{"compound": "triclinic Ba5 O23 Re1 Ti8", "space_group": "No. 1", "method": "r²SCAN+U", "net magnetization after relaxing the spin orientations [T]": 0.00, "net magnetic moment per magnetic atom with unconstrained spin directions [Bohr magnetons]": 0.00}
{"compound": "tetragonal Fe4 Mo3 O14", "space_group": "No. 136", "method": "r²SCAN+U", "net magnetization after relaxing the spin orientations [T]": 0.24, "stabilization energy of the lowest collinear or noncollinear state relative to the ferromagnet [meV per magnetic atom]": 174}
{"compound": "hexagonal Ba1 Cu1 O2", "space_group": "No. 191", "method": "r²SCAN+U", "net magnetization after relaxing the spin orientations [T]": 0.00, "net magnetic moment per magnetic atom with unconstrained spin directions [Bohr magnetons]": 0.00}
{"compound": "Ag7Mg7Fe3AlO3F27", "space_group": "P3", "method": "r²SCAN+U", "net magnetization after relaxing the spin orientations [T]": 0.00, "stabilization energy of the lowest collinear or noncollinear state relative to the ferromagnet [meV per magnetic atom]": 241}
{"compound": "Fe3RhO6", "space_group": "Pna21", "method": "r²SCAN+U", "net magnetization after relaxing the spin orientations [T]": 0.16, "stabilization energy of the lowest collinear or noncollinear state relative to the ferromagnet [meV per magnetic atom]": 212}
{"compound": "cubic Mn3 O4 Zn1", "space_group": "No. 215", "method": "r²SCAN+U", "net magnetization after relaxing the spin orientations [T]": 0.00, "net magnetic moment per magnetic atom with unconstrained spin directions [Bohr magnetons]": 0.00}
{"compound": "rhombohedral Fe3 In1 O9 Rh2", "space_group": "No. 167", "method": "r²SCAN+U", "net magnetization after relaxing the spin orientations [T]": 0.00, "net magnetic moment per magnetic atom with unconstrained spin directions [Bohr magnetons]": 0.00}
{"compound": "hexagonal Mn3 Pd1", "space_group": "No. 194", "method": "LDA", "net magnetization after relaxing the spin orientations [T]": 0.00, "stabilization energy of the lowest collinear or noncollinear state relative to the ferromagnet [meV per magnetic atom]": 382}